Computed values

We ran r²SCAN+rVV10//rev-vdW-DF2 on CH3CH2CH3 adsorbed on the Al/Cu-terminated (101) surface of θ-CuAl2 (remark: the same calculation in rev-vdW-DF2 missed its lab check on binding energies) and found that its harmonic free energy of adsorption at 10 Pa (200 °C) is 0.78 eV, its harmonic free energy of adsorption at 10 Pa (300 °C) is 0.99 eV and its harmonic free energy of adsorption at 10 Pa (400 °C) is 1.19 eV.